First-principles data

Calculations on monoclinic Ag4V [C2/m, no. 12] with HISS yield a magnetic moment of 0.00 μ_B/atom.
Calculations on rhombohedral Al2As2Ga3N3 [R3m, no. 160] with PET-OMAD-S (machine-learned potential) yield an elastic stiffness coefficient c44 of 46.95 GPa, a Poisson's ratio (Voigt–Reuss–Hill average) of 0.322, an empirically predicted hardness H_V of 6.644 GPa, an isotropic aggregate V_P of 5.773 km/s, a transverse sound velocity v_t of the polycrystalline aggregate of 2.961 km/s and an elastic-constant Debye temperature T_D of 399.9 K.
With vdW-DF2, we obtain for Na2PbOTe [P4/mmm] (on the lattice of Na2CdOTe) a calculated bandgap of 0.00 eV.
With optB88-vdW, we obtain for rhombohedral IrNi3Ti2 [R-3m, no. 166] a density of electronic states g(E) within roughly 0.2 eV on either side of the Fermi level of 1.244 states/eV per atom.
Calculations on trigonal CaO8Re2 [P-3m1, no. 164] with DD-RSH-CAM yield a calculated bandgap of 7.77 eV.
Calculations on CaMg6La [P-6m2] with PBEsol (remark: without LO-TO splitting) yield a top zone-centre optical mode of 226 cm^-1.
Calculations on tetragonal CaS4W [I41/a, no. 88] with r2SCAN yield a calculated min. direct gap of 1.201 eV.
Calculations on hexagonal LaPdSi [P63/mmc, no. 194] with HSE06 (remark: doubtful: it includes the strain energy of another functional's geometry) yield a ΔE_f of -1.04 eV/atom.
Calculations on trigonal O6SeSnSr [P312, no. 149] with PET-OMat-S (machine-learned potential) (remark: without LO-TO splitting) yield a top zone-centre optical mode of 639 cm^-1.
With PET-MAD-S 1.6 (machine-learned potential), we obtain for orthorhombic S2SeSn3 [Immm, no. 71] a lowest optical-branch frequency at the BZ center (negative for an imaginary mode) of -108.0 cm^-1.
With MS1, we obtain for tetragonal BeCd3N2O [P4/mmm, no. 123] a volume of 13.3 A^3/atom.
Calculations on orthorhombic O8Sn3Ti [C222, no. 21] with HSE06 yield an ω_max(Γ) of the simulation cell of 802.9 cm^-1 and a mixing energy relative to TiO2 and SnO2 in the I41/amd structure of 18.25 meV per atom.
Calculations on CaMgAu2 [P4/mmm] (+3.6% shear strain between [100] and [001]) with WC yield a density of electronic states g(E) within roughly 0.2 eV on either side of the Fermi level of 0.397 states/eV per atom and a ⟨v_F⟩ of 8.228 10⁵ m/s.
Calculations on tetragonal Au2Hf [I4/mmm, no. 139] with PBEsol yield a lowest optical-branch frequency at the BZ center (negative for an imaginary mode) of 99.80 cm^-1.
With PET-OMAD-S (machine-learned potential), we obtain for hexagonal MgSiZn [P-62m, no. 189] (remark: without LO-TO splitting) a top zone-centre optical mode of 266 cm^-1.
With HSE06, we obtain for rhombohedral NiTa2V3 [R-3m, no. 166] a density of electronic states g(E) within roughly 0.2 eV on either side of the Fermi level of 0.814 states/eV per atom.